First-principles data

[LAK + Boltzmann transport with a constant relaxation time] ordered Mg₀.₅Cd₀.₅Ag in Fm3̄m, after r2SCAN structural relaxation (remark: the same calculation in r2SCAN missed its lab check on Hall coefficients for a constant mean free path): ordinary Hall coefficient for ω_cτ ≪ 1 at 295 K (R_H < 0 for electrons) = 0.143 ×10⁻¹⁰ m³/C